Compound & Symmetry & Case & Method & Remark & Result \\
\hline
Sc₂PtZn & Fm3̄m, #225 & (110) facet, 4.6 Å thin film & GGA-PBEsol & - & mean distance to the nearest neighbour 2.641 Å; distance between the film's outermost nuclei 2.450 Å; shortest distance between two atoms 2.592 Å \\
AuCu₃O₂ & R3̄m, #166 & (0001) facet, 8.7 Å thin film & GGA-PBEsol & - & mean distance to the nearest neighbour 1.881 Å; distance between the film's outermost nuclei 7.245 Å; shortest distance between two atoms 1.807 Å \\
alpha-platinum dioxide & P3̄m1, #164 & free-standing 2D crystal, 4 layers thick & r2SCAN+D3(BJ) & - & mean distance to the nearest neighbour 2.034 Å; height between the outermost atoms 14.22 Å; mean spacing of the layers 4.112 Å \\
Co₃Fe & Pm3̄m, #221 & (111) facet, 6.0 Å thin film & GGA-PBEsol & - & mean distance to the nearest neighbour 2.442 Å; distance between the film's outermost nuclei 3.971 Å; shortest distance between two atoms 2.441 Å \\
Fe₂Ni & P3̄m1, #164 & (101̄0) facet, 10.1 Å thin film & LDA & - & mean distance to the nearest neighbour 2.312 Å; distance between the film's outermost nuclei 8.796 Å; shortest distance between two atoms 2.240 Å \\
rock-salt ScN & Fm-3m & (110) surface, 11.2 Å film & GGA-PBE & - & mean distance to the nearest neighbour 2.174 Å; distance between the film's outermost nuclei 9.389 Å; shortest distance between two atoms 2.118 Å \\
ordered Ba₀.₅Sr₀.₅FI & R3̄m, #166 & (112̄0) facet, 6.4 Å thin film & GGA-PBEsol & - & mean distance to the nearest neighbour 2.832 Å; distance between the film's outermost nuclei 5.440 Å; shortest distance between two atoms 2.322 Å \\
In₂SbI & P6₃mc, #186 & free-standing 2D crystal, 1L nanosheet & r2SCAN+D3(BJ) & - & mean distance to the nearest neighbour 2.924 Å; height between the outermost atoms 5.548 Å; lattice constant a 4.581 Å \\
KSbO3 & R-3 & (10-11) surface, 4.5 Å film & r²SCAN & - & mean distance to the nearest neighbour 2.070 Å; distance between the film's outermost nuclei 3.568 Å; shortest distance between two atoms 1.844 Å \\
Ta3Ge4Si2 & C2 & (001) surface, 13.4 Å film & GGA-PBEsol & - & mean distance to the nearest neighbour 2.590 Å; distance between the film's outermost nuclei 11.68 Å; shortest distance between two atoms 2.556 Å \\
NaLaO₂ (sodium lanthanum oxide) & I4₁/amd, #141 & (110) facet, 5.1 Å thin film & GGA-PBE & - & mean distance to the nearest neighbour 2.266 Å; distance between the film's outermost nuclei 3.260 Å; shortest distance between two atoms 2.214 Å \\
hcp Gd & P63/mmc & (0001) surface, 8.5 Å film & GGA-PBEsol & - & mean distance to the nearest neighbour 3.448 Å; distance between the film's outermost nuclei 5.535 Å; shortest distance between two atoms 3.448 Å \\
CrB₄ (chromium tetraboride) & Immm, #71 & (110) facet, 4.9 Å thin film & GGA-PBEsol & doubtful & mean distance to the nearest neighbour 1.750 Å; distance between the film's outermost nuclei 3.118 Å; shortest distance between two atoms 1.644 Å \\
Au₃Bi & Pmmn, #59 & (100) facet, 4.6 Å thin film & GGA-PBE & - & mean distance to the nearest neighbour 2.821 Å; distance between the film's outermost nuclei 2.675 Å; shortest distance between two atoms 2.788 Å \\
ordered Hf₀.₅Zr₀.₅O₂ & P2₁, #4 & (100) facet, 15.1 Å thin film & GGA-PBEsol & - & mean distance to the nearest neighbour 2.061 Å; distance between the film's outermost nuclei 14.30 Å; shortest distance between two atoms 1.953 Å \\
α-cristobalite silica & - & (100) facet, 4.9 Å thin film & LDA & - & mean distance to the nearest neighbour 1.623 Å; distance between the film's outermost nuclei 2.131 Å; shortest distance between two atoms 1.609 Å \\
CoNi₄Al₅ & P4/mmm, #123 & (110) facet, 6.0 Å thin film & GGA-PBEsol & - & mean distance to the nearest neighbour 2.425 Å; distance between the film's outermost nuclei 4.235 Å; shortest distance between two atoms 2.367 Å \\
Fe₃Co₂Ni & P4/mmm, #123 & (110) facet, 8.1 Å thin film & GGA-PBE & - & mean distance to the nearest neighbour 2.410 Å; distance between the film's outermost nuclei 6.323 Å; shortest distance between two atoms 2.365 Å \\
Hf₄CN₃ & R3̄m, #166 & (112̄0) facet, 6.4 Å thin film & GGA-PBEsol & - & mean distance to the nearest neighbour 2.142 Å; distance between the film's outermost nuclei 4.808 Å; shortest distance between two atoms 2.112 Å \\
Hf₂ZrCN₂ & P3̄m1, #164 & (101̄0) facet, 8.4 Å thin film & GGA-PBEsol & - & mean distance to the nearest neighbour 2.124 Å; distance between the film's outermost nuclei 7.030 Å; shortest distance between two atoms 2.021 Å \\
CaAg & Cmcm, #63 & (001) facet, 13.7 Å thin film & r²SCAN & - & mean distance to the nearest neighbour 2.977 Å; distance between the film's outermost nuclei 11.51 Å; shortest distance between two atoms 2.807 Å \\
ordered MgSn₀.₅Si₀.₅N₂ & I4̄, #82 & (100) facet, 7.1 Å thin film & GGA-PBE & - & mean distance to the nearest neighbour 1.863 Å; distance between the film's outermost nuclei 6.427 Å; shortest distance between two atoms 1.716 Å \\
Pb4SSe2Te & Cm & sheet, 2 layers & rev-vdW-DF2 & - & mean distance to the nearest neighbour 2.839 Å; height between the outermost atoms 9.178 Å; mean spacing of the layers 6.051 Å \\
In₂GaAs₂Sb & P3m1, #156 & (112̄0) facet, 6.5 Å thin film & GGA-PBEsol & - & mean distance to the nearest neighbour 2.580 Å; distance between the film's outermost nuclei 5.245 Å; shortest distance between two atoms 2.438 Å \\
ordered W₀.₅Mo₀.₅Si₂ & Cmmm, #65 & (100) facet, 9.1 Å thin film & GGA-PBE & - & mean distance to the nearest neighbour 2.541 Å; distance between the film's outermost nuclei 6.884 Å; shortest distance between two atoms 2.515 Å \\
FeCoPtNi & Pmm2, #25 & (110) facet, 4.2 Å thin film & GGA-PBEsol & - & mean distance to the nearest neighbour 2.424 Å; distance between the film's outermost nuclei 2.182 Å; shortest distance between two atoms 2.397 Å \\
orthorhombic NaO₄Cl & Cmcm, #63 & (001) facet, 14.2 Å thin film & GGA-PBEsol & - & mean distance to the nearest neighbour 1.610 Å; distance between the film's outermost nuclei 13.12 Å; shortest distance between two atoms 1.444 Å \\
B1 titanium carbide & - & (110) facet, 6.1 Å thin film & GGA-PBE & - & mean distance to the nearest neighbour 2.031 Å; distance between the film's outermost nuclei 4.464 Å; shortest distance between two atoms 2.009 Å \\
ordered NaCl₀.₂Br₀.₈ & I4/mmm, #139 & (100) facet, 4.2 Å thin film & GGA-PBE & - & mean distance to the nearest neighbour 2.781 Å; distance between the film's outermost nuclei 2.525 Å; shortest distance between two atoms 2.670 Å \\
AgCu₂AuSn₂ & I4mm, #107 & (100) facet, 4.1 Å thin film & GGA-PBEsol & - & mean distance to the nearest neighbour 2.565 Å; distance between the film's outermost nuclei 3.944 Å; shortest distance between two atoms 2.484 Å \\
ordered Mg₀.₇₅Zn₀.₂₅O & - & film with its surfaces parallel to the (100) planes, approx. thickness 8 Å, Cd instead of the outermost Mg & GGA-PBE & - & mean distance to the nearest neighbour 2.122 Å; height between the outermost atoms 8.755 Å; distance from a replaced site to the nearest atom of the rest of the film 2.191 Å \\
vacancy-ordered double perovskite Rb2TiCl6 & Fm-3m & (111) surface, 11.8 Å film & GGA-PBE & - & mean distance to the nearest neighbour 2.615 Å; distance between the film's outermost nuclei 8.695 Å; shortest distance between two atoms 2.343 Å \\